Computed values

At the RPBE//rev-vdW-DF2 level, breakdown of CHCCH already adsorbed on rhodium (100) into CHC* and CH* (remark: not checked against measurements) shows a reaction energy with each species adsorbed separately of -0.68 eV. At the rev-vdW-DF2 level, the reaction HCOOH* → HCO* + OH* on Ru(0001) precovered with 5.9 Cl per nm² (1.02 nm² cell) (remark: not checked against measurements) shows a reaction energy with each species adsorbed separately of 0.12 eV. At the rev-vdW-DF2//r2SCAN+rVV10 level, the reaction WF6 → WF5* + F* (dissociative adsorption) on bare Au(111) facet (A = 1.16 nm² per surface cell) (remark: not checked against measurements; a structure isn't fully relaxed) shows an energy change on going from the separated reactants to the product of 1.96 eV. According to rev-vdW-DF2//r2SCAN+rVV10, the reaction SiCl3* + H* → SiCl2* + HCl(g) (elimination from an adsorbed fragment; the group's Cl leaves with the other site's H) at two neighbouring atoms of a step's edge (Si-SiCl3 and Si-H) on Si(001)-(2×1):H surface with SB steps of the nonrebonded type, bare only at the reaction site (A = 4.73 nm² per surface cell) (remark: not checked against measurements; the path's product lies well above the lowest) has an energy of reaction to the separated products of 2.78 eV, a pre-desorption reaction energy (to adsorbed products) of 2.52 eV and a desorption energy of the gas-phase product of 0.26 eV. At the optB88-vdW//rev-vdW-DF2 level, the reaction CH2CHCH* → CHCHCH* + H* on Si/Ti-terminated C54-TiSi2(131) (axes a < b < c) (remark: not checked against measurements) shows a reaction energy with each species adsorbed separately of 0.14 eV. At the RPBE//rev-vdW-DF2 level, scission of a ring bond in cyclo[C(CH)CHCHCHCH]*, yielding CHCHCHCHCCH*, on Ir(100) (remark: not checked against measurements) shows a reaction energy with each species adsorbed separately of -0.37 eV. According to RPBE//rev-vdW-DF2, the reaction Ru(tmm)(CO)2* → Ru(CO)2* + tmm* on Al/Ru-terminated RuAl(110) (tmm: trimethylenemethane) (remark: this method puts whole depositions too far uphill) has a reaction energy with each species adsorbed separately of -0.05 eV. At the HSE06-D3(BJ)//r2SCAN+rVV10 level, the etch step (*N)3SiF + HF(g) → (*N)2SiF2 + *NH (HF breaking the Si-N back bond, with a neighbouring group of the surface as the proton's relay) on amorphous Si3N4 substrate covered with NH2 at 4.3 per nm² and NH at 4.3 per nm² (fourfold-coordinated Si, initially 1.60 Å from F and 1.73/1.76/1.78 Å from its N neighbors, 1.78 Å bond dissociates, 1.16 nm² simulation cell) (remark: not checked against measurements; its edge-sharing tetrahedra may be unusually reactive; one patch of a glass that a learned potential made; one site of one small amorphous model; the surface is metastable, as it has a lower form) shows an E_rxn (product minus isolated reactants) of -1.93 eV. At the r2SCAN+rVV10 level, the reaction O-H* + O-TaCl4* → (O)2TaCl3* + HCl (later ligand exchange; following O-H* + TaCl5 → O-TaCl4* + HCl; the grafted Ta is bonded to one O of the surface; one surface proton has also moved) on amorphous Ta2O5 with 4.7 OH/nm² (A = 1.27 nm² per surface cell) (remark: not checked against measurements; may be largely strain; one patch of a glass that a learned potential made) shows an energy of reaction to the separated products of 0.47 eV and a pre-desorption reaction energy (to adsorbed products) of 0.48 eV. At the rev-vdW-DF2 level, the reaction Al(hfac)Cl2* → Al(hfac)Cl* + Cl* on Al/Cu-terminated θ-CuAl2(101) (hfac: hexafluoroacetylacetonate) (remark: this method puts whole depositions too far uphill; the surface itself rearranges) shows a reaction energy with each species adsorbed separately of -0.51 eV. At the r2SCAN+rVV10 level, the etch step (*O)2SiF2 + HF(g) + H2O(g) → (*O)SiF3 + *OH + H2O(g) (HF breaking the Si-O back bond, with H2O as the proton's relay) on F-terminated α-quartz SiO2(0001) (9.7 F/nm²) (simulation cell of 1.44 nm²) (remark: not checked against measurements; a state may be no true minimum) shows a ΔE (separated reactants → separated products) of -0.06 eV. According to RPBE//rev-vdW-DF2, Zn(C2H5)2_ads + WCl6_ads → Zn(C2H5)2Cl_ads + WCl5_ads over W(110) (remark: this method puts whole depositions too far uphill; a bond is so stretched that an adsorbate may be little more than its pieces) has a reaction energy with each species adsorbed separately of -1.98 eV. According to optB88-vdW//rev-vdW-DF2, the reaction CHNH2* → CNH2* + H* on Al-terminated D023-ZrAl3(110) (remark: not checked against measurements) has a reaction energy with each species adsorbed separately of 0.16 eV. At the RPBE//rev-vdW-DF2 level, *SiH2I → *SiH2 + *I on the Si/Ti-terminated Ti5Si3(0001) facet (remark: not checked against measurements; the program warned about an electronic state) shows a reaction energy with each species adsorbed separately of -0.86 eV. At the rev-vdW-DF2 on r2SCAN+rVV10 geometries level, the reaction Ge-Ge + H2S → Ge-SH + H-Ge of one molecule with one Ge-Ge bond in a-GeSe (at one 2.6 Å Ge–Ge bond selected for a low-lying TS, attacked centre linked to 2 Se and 1 Ge, leaving centre to 2 Se and 2 Ge with its back bonds at 103°, 110° and 127° to that bond) (remark: the same calculation in r2SCAN+rVV10 missed its lab check on reaction energies; a learned potential made the glass; other bonds change too; includes a lasting rearrangement of the glass) shows a net reaction energy E_rxn (reference: molecule in vacuum and empty glass matrix, negative values favorable) of 0.46 eV. According to rev-vdW-DF2, the reaction Al(CH3)2* → Al(CH3)* + CH3* on Al/Rh-terminated RhAl(110) precovered with 9.9 Al per nm² (1.01 nm² cell) (remark: this method puts whole depositions too far uphill) has a reaction energy with each species adsorbed separately of -1.00 eV.